Simulation summary

Crystal & Symmetry & Theory & Energy of formation [eV per atom] \\
\hline
cadmium metagermanate ilmenite & - & HSE06 & -1.52 \\
MgZn$_2$Se$_2$Te & Cmc2$_1$ & LDA & -0.69 \\